Computed values

compound, space group, theory, Debye characteristic temperature from elastic data [K]
orthorhombic Ti₂MoC₃, Pnma, GGA-PBEsol, 885.1
Ga5Sb3Se3, Pmm2, PET-OMAD-S (machine-learned potential), 204.0
orthorhombic HfZn₂Ga₂, Cmcm, GGA-PBEsol, 360.0
orthorhombic VCr₂Fe₆, Immm, MACE-MPA-0 (machine-learned potential), 476.8
tetragonal CrRh₂, I4/mmm, GGA-PBEsol, 523.6
V6Mo, C2/m, GGA-PBEsol, 357.1
monoclinic Cs₂ZnSbH, P2₁/m, PET-OMat-S (machine-learned potential), 123.3
rhombohedral BaRhZn₂, R3m, r²SCAN, 195.9
orthorhombic Ga₂BN₂P, Imm2, GGA-PBEsol, 685.0
monoclinic WMo₃P₆Sb₂, Cm, PET-OMAD-S (machine-learned potential), 453.6
monoclinic ScCoTiSi₂, C2/m, GGA-PBEsol, 605.6
monoclinic Fr₃Cu₂AgSb₂, C2/m, N12, 97.70
orthorhombic Al₂B₃As₃Sb₂, Imm2, PET-MAD-S 1.6 (machine-learned potential), 420.3
monoclinic Au₃InSbBi, P2₁/m, GGA-PBEsol, 131.2
Ru4Bi7Pb, Cm, r²SCAN, 237.6
hexagonal Hf₂Al, P6₃/mmc, HSE06, 307.3
orthorhombic Cd₅Sn₃S₈, Pmm2, PET-OMat-S (machine-learned potential), 233.3
La2Ir2Al3, C2/m, GGA-PBEsol, 280.2
triclinic Te₂O₃ClF, P1, SevenNet-0+D3(BJ) (machine-learned potential), 190.4
monoclinic Hf₂CoAu, P2₁/m, GGA-PBEsol, 227.2
KNaCa2Br6, R3, GGA-PBEsol, 166.7
monoclinic Pd₄Pt₄Si, Cm, PET-MAD-S 1.6 (machine-learned potential), 166.6
CuAgZnSnS4, I-4, MACE-MPA-0 (machine-learned potential), 249.1
rhombohedral Sc₂AsPO₆, R3m, r²SCAN, 409.2